When the point defect C_i in monoclinic hafnium dioxide (charge +2) is calculated with DFT (r2SCAN), the Bader charge of one O atom 2.9 Å from the defect center is -1.35 e, the Hf Bader charge averaged over 2 atoms located 2.9 Å from the center of the defect is 2.64 e, the Bader charge of one O atom 3.1 Å from the defect center is -1.35 e, the O Bader charge averaged over 2 atoms located 3.2 Å from the center of the defect is -1.33 e, the Bader charge of one Hf atom 3.2 Å from the defect center is 2.65 e and the Bader charge of one Hf atom 3.3 Å from the defect center is 2.65 e.
When a surface O atom (bonded to Si, and to Mg of the adsorbate; 0.3 Å below the adsorbate-free surface's top heavy atom) beside the adsorbed product of the step Mg-O-H* + Hf(NMe2)4 → Mg-O-Hf(NMe2)3* + HNMe2 (earlier: MgCp2 binds at O-H and loses Cp as CpH, then H2O replaces the grafted group's Cp with OH, releasing CpH) on hydroxylated α-cristobalite SiO2(101) (single silanols, 4.9 OH/nm²) (coverage 0.61 per nm²) is calculated with r2SCAN on r2SCAN+rVV10 geometries (remark: the product may have lower forms), the ground-state Bader charge of O is -1.60 e and the final-state partial charge on O from Bader analysis, including the charge of the core hole is -0.86 e.
We ran r2SCAN on r2SCAN+rVV10 geometries on a surface O atom (bonded to H and Al, and to W of the adsorbate; donating an H bond to O; 0.5 Å above the adsorbate-free surface's top heavy atom) beside intact adsorbed WF6 on α-Al2O3 (0001) (hydroxylated, bridging OH: 15.3 nm⁻²) (coverage 0.73 per nm²) (remark: a bond of the surface opens) and found that its ground-state Bader charge of O is -1.31 e and its final-state partial charge on O from Bader analysis, including the charge of the core hole is -0.83 e.